DFT results

At the GGA-PBEsol level, tetragonal LiTiO2 (P4/mmm) shows a density of states within about 0.2 eV of the Fermi level of 0.271 states/eV per atom and a mean Fermi velocity of 5.702 10⁵ m/s. According to DFT-LDA, monoclinic YCI (C2/m) has a density of states within about 0.2 eV of the Fermi level of 0.285 states/eV per atom. At the PBE+D3(BJ) level, a freestanding sheet of rhombohedral MoAsI (R3m) (3 layers) shows a density of states within about 0.2 eV of the Fermi level of 0.452 states/eV per atom. According to GGA-PBE, MnP-type NiSi (Pnma) (remark: doubtful) has a density of states within about 0.2 eV of the Fermi level of 0.243 states/eV per atom. According to optB88-vdW, the (100) surface of orthorhombic PtSi (Pnma) (11.1 Å film) has a density of states within about 0.2 eV of the Fermi level of 0.286 states/eV per atom. According to DFT-LDA, the (101) surface of TiSb2 (I4/mcm) (10.8 Å film) has a density of states within about 0.2 eV of the Fermi level of 0.629 states/eV per atom. At the GGA-PBE level, hexagonal TaPbS2 (11-20) (P63/mmc) (8.2 Å film) (remark: doubtful) shows a density of states within about 0.2 eV of the Fermi level of 0.466 states/eV per atom. According to GGA-PBE, rhombohedral CdSnSb2 (11-20) (R3m) (7.1 Å film) has a density of states within about 0.2 eV of the Fermi level of 0.547 states/eV per atom. According to GGA-PBEsol, a (010)-oriented film of PdIn2 (about 7 Å thick ({100} on the underlying tetragonal axes)) (remark: doubtful) has a density of states within about 0.2 eV of the Fermi level of 0.342 states/eV per atom. According to GGA-PBE, cubic HfSn (P213) has a density of states within about 0.2 eV of the Fermi level of 0.815 states/eV per atom. At the GGA-PBEsol level, the (100) surface of D022 VAl3 (I4/mmm) (9.4 Å film) shows a density of states within about 0.2 eV of the Fermi level of 0.643 states/eV per atom. At the GGA-PBE level, trigonal Pb3C2Ge (11-20) (P3m1) (6.0 Å film) shows a density of states within about 0.2 eV of the Fermi level of 0.231 states/eV per atom. According to revPBE, the (110) surface of fcc Ir (Fm-3m) (8.2 Å film) has a density of states within about 0.2 eV of the Fermi level of 1.256 states/eV per atom. At the GGA-PBEsol level, rhombohedral Lu2Pt2BiSb (11-20) (R3m) (9.2 Å film) (remark: doubtful) shows a density of states within about 0.2 eV of the Fermi level of 0.130 states/eV per atom. According to vdW-DF-cx, a freestanding sheet of monoclinic WMoVS6 (Cm) (1 layer) has a density of states within about 0.2 eV of the Fermi level of 0.447 states/eV per atom. At the DFT-LDA level, a freestanding sheet of monoclinic ordered Zr0.5Ti0.5Te2 (P2/m) (3 layers) (remark: doubtful: the k-mesh, or the interpolation on it, may be too coarse) shows a density of states within about 0.2 eV of the Fermi level of 0.361 states/eV per atom. At the r²SCAN level, trigonal NiTeSe (11-20) (P3m1) (5.6 Å film) shows a density of states within about 0.2 eV of the Fermi level of 0.725 states/eV per atom. At the r²SCAN level, a (100)-oriented film of IrPtSi2 (about 7 Å thick (on the ordered crystal's own axes), with Ni for the outermost Ir) shows a density of states within about 0.2 eV of the Fermi level of 0.357 states/eV per atom. At the r²SCAN level, the (001) surface of ZnBi (Pbca) (12.3 Å film) shows a density of states within about 0.2 eV of the Fermi level of 0.151 states/eV per atom. At the DFT-LDA level, trigonal CdMnTe2 (P-3m1) shows a density of states within about 0.2 eV of the Fermi level of 0.684 states/eV per atom, a mean Fermi velocity of 3.720 10⁵ m/s, a spin polarisation near the Fermi level of -10.27 % and a largest spin moment on one atom of 3.798 μB. At the GGA-PBEsol level, hexagonal CoCu (11-20) (P-6m2) (12.3 Å film) shows a density of states within about 0.2 eV of the Fermi level of 1.110 states/eV per atom, a spin polarisation near the Fermi level of -66.70 % and a largest spin moment on one atom of 1.814 μB. At the PBE+SOC level, rocksalt indium mononitride (001) (Fm-3m) (11.8 Å film) shows a density of states within about 0.2 eV of the Fermi level of 0.096 states/eV per atom. At the GGA-PBEsol level, orthorhombic NbMo2 (100) (Fmmm) (6.4 Å film) (remark: doubtful: the cells may differ in a second way, such as a distortion that only some of them made, so their differences needn't come from the stated change) shows a density of states within about 0.2 eV of the Fermi level of 1.425 states/eV per atom. According to PBE+D4, monoclinic ordered In0.5Ga0.5Sb (010) (Cm) (8.6 Å film) (remark: doubtful) has a density of states within about 0.2 eV of the Fermi level of 0.339 states/eV per atom. At the GGA-PBE level, Zr2CAl MAX phase (10-10) (5.7 Å film) shows a density of states within about 0.2 eV of the Fermi level of 0.887 states/eV per atom. According to GGA-PBE, the (10-10) surface of ZrTaC2 (R-3m) (3.7 Å film) has a density of states within about 0.2 eV of the Fermi level of 0.356 states/eV per atom. According to WC, PtCu2 (P21/m) has a density of states within about 0.2 eV of the Fermi level of 0.454 states/eV per atom. According to AM05, orthorhombic W3Ag2 (Fmmm) has a density of states within about 0.2 eV of the Fermi level of 0.542 states/eV per atom. According to GGA-PBEsol, fcc gold (001) (6.1 Å film) has a density of states within about 0.2 eV of the Fermi level of 0.314 states/eV per atom. According to GGA-PBEsol, the (11-20) surface plane of hexagonal TiS (titanium monosulphide) (P-6m2) (9.7 Å film) has a density of states within about 0.2 eV of the Fermi level of 0.901 states/eV per atom. At the AM05 level, Fe2Co (Fmmm) shows a density of states within about 0.2 eV of the Fermi level of 0.798 states/eV per atom, a mean Fermi velocity of 3.478 10⁵ m/s, a spin polarisation near the Fermi level of -30.50 % and a largest spin moment on one atom of 2.451 μB. According to GGA-PBEsol, orthorhombic AuCuSn2 (010) (Pnnm) (10.9 Å film) has a density of states within about 0.2 eV of the Fermi level of 0.427 states/eV per atom.